DFT results

1. Sn5Te6 (C2/m), temperature: 300: r²SCAN four-phonon contribution to the total scattering rate of heat-carrying phonons at 300 K (BTE, r2SCAN) 13.6 %, phonon mean free path at 50% cumulative lattice thermal conductivity at 300 K (BTE, r2SCAN) 9.9 nm